{"formula": "Al1 Mg6 Zn1", "sg": "P6̄m2, No. 187", "case": "neutral Al vacancy, 48-atom cell, from the pure elements", "xc": "r²SCAN", "defect formation enthalpy ΔH_f [eV]": 0.70}
{"formula": "ZrGe", "sg": "Cmcm", "case": "(010) surface, 5.0 Å film", "xc": "r²SCAN", "⟨d_NN⟩ [Å]": 2.721, "extent of the slab's atomic coordinates along the surface normal [Å]": 2.406, "smallest interatomic separation [Å]": 2.721}
{"formula": "Tl2MnSnCl6", "sg": "R-3", "case": "(11-20) surface, 14.8 Å film", "xc": "GGA-PBEsol", "remark": "not the ground state", "calculated band gap [eV]": 1.41}
{"formula": "VCr", "sg": "Fd-3m", "case": "(111) surface, 6.6 Å film", "xc": "DFT-LDA", "D(E) averaged from about 0.2 eV below to about 0.2 eV above E_F [states/eV per atom]": 1.105}
{"formula": "Cu3Au-type Ni₃In", "case": "(311) facet, 5.6 Å film", "xc": "HSE", "remark": "doubtful: it includes the strain energy of another functional's geometry", "surface formation energy [J m-2]": 1.36}
{"formula": "Pd2 W1", "sg": "I4/mmm, No. 139", "xc": "EAM (force field)", "bulk elastic modulus [GPa]": 148}
{"formula": "Cu1 Ga1 Rh1 Ta1", "sg": "F4̄3m, No. 216", "case": "neutral Ga-on-Cu antisite defect, 32-atom cell", "xc": "HSE", "remark": "doubtful", "net spin magnetic moment per cell [μB]": 0.250, "maximum atom-resolved spin moment [μB]": 0.025}
{"formula": "Mo1 Re1 S9 Te1 W3", "sg": "Cm, No. 8", "xc": "HSE06+D3(BJ)", "atomic volume [Å³ per atom]": 17.5}
{"formula": "As3 In4 Sb1", "sg": "P4̄m2, No. 115", "case": "Sn-on-As substitution (site 2 of 2), 1 in 12", "xc": "GGA-PBEsol", "remark": "doubtful", "net spin magnetic moment per cell [μB]": 0.487, "maximum atom-resolved spin moment [μB]": 0.079}
{"formula": "Ni2CuAl5", "sg": "R3m", "case": "(11-20) surface, 6.9 Å film", "xc": "r²SCAN", "D(E) averaged from about 0.2 eV below to about 0.2 eV above E_F [states/eV per atom]": 0.532}
{"formula": "Sr1 Zn5", "sg": "P6/mmm, No. 191", "case": "Cu-on-Zn substitution (6-fold site), 1 in 30", "xc": "GGA-PBEsol", "D(E) averaged from about 0.4 eV below to about 0.4 eV above E_F [states/eV per atom]": 0.393}
{"formula": "Hf5 N6 Nb1", "sg": "P6̄m2, No. 187", "case": "C-on-N substitution (site 3 of 3), 1 in 24", "xc": "r²SCAN", "lattice constant a [Å]": 3.118, "cell length c [Å]": 16.35, "⟨d_NN⟩ (dopant site, 6-fold coordination) [Å]": 2.252, "volume change per atom [%]": 0.230}
{"formula": "La2MoO6", "sg": "I41/acd", "case": "S substituting for O (4-fold site), 1 in 24", "xc": "r²SCAN", "lattice constant a [Å]": 5.907, "cell length c [Å]": 32.22, "⟨d_NN⟩ (dopant site, 4-fold coordination) [Å]": 2.636, "volume change per atom [%]": 4.031}
{"formula": "NbPtSeSTe2", "case": "sheet", "xc": "GGA-PBEsol", "D(E) averaged from about 0.4 eV below to about 0.4 eV above E_F [states/eV per atom]": 0.500, "E_mix (reference: NbPtSe₂Te₂ and NbPtS₂Te₂ sheets of the same type) [meV/atom]": 4.003}
{"formula": "Cd2 Hg1 Te3", "sg": "C2, No. 5", "xc": "HSE", "calculated width of the largest electronic gap close to E_F [eV]": 1.277, "calculated energy gap between occupied and unoccupied states [eV]": 1.277}
{"formula": "Al1 Cu1 Pt2", "sg": "I4/mmm, No. 139", "case": "(100) facet, 6.0 Å film", "xc": "optB88-vdW", "vacuum work function [eV]": 5.21}
{"formula": "Sc4RuAg", "sg": "P4/mmm", "xc": "r²SCAN+SOC", "D(E) averaged from about 0.4 eV below to about 0.4 eV above E_F [states/eV per atom]": 1.089}
{"formula": "La1 Pd6 Si4", "sg": "P6̄m2, No. 187", "case": "Ga-on-Si substitution (9-fold site), 1 in 12", "xc": "r²SCAN", "substitutional energy [eV]": -0.10}
{"formula": "Nb1 O4 Zr1", "sg": "I4₁md, No. 109", "xc": "SevenNet-0 (machine-learned potential)", "bulk elastic modulus [GPa]": 199}
{"formula": "Cu1 Hf1 Zr2", "sg": "P4/mmm, No. 123", "case": "(110) facet, 11.1 Å film", "xc": "optB88-vdW", "vacuum work function [eV]": 4.02}
{"formula": "Au5 Ta1", "sg": "Amm2, No. 38", "case": "(010) facet, 8.4 Å film", "xc": "HSEsol", "remark": "doubtful: the cells may differ in a second way, such as a distortion that only some of them made, so their differences needn't come from the stated change", "D(E) averaged from about 0.2 eV below to about 0.2 eV above E_F [states/eV per atom]": 0.367}
{"formula": "Cs1 Pd1 Rb1 Se2", "sg": "Imm2, No. 44", "xc": "TASK", "calculated band gap [eV]": 1.35}
{"formula": "Co", "sg": "R3̄m, No. 166", "case": "(0001) facet, 14.7 Å film", "experimental value": "Co (Fm-3m): mean surface energy 1.95 J/m² (solid-vapour, near melting point)", "xc": "GGA-PBEsol", "surface formation energy [J m-2]": 2.58}
{"formula": "ZrTiPt2Si2", "sg": "R3m", "xc": "DD-RSH-CAM", "calculated width of the largest electronic gap close to E_F [eV]": 1.551, "calculated energy gap between occupied and unoccupied states [eV]": 1.551}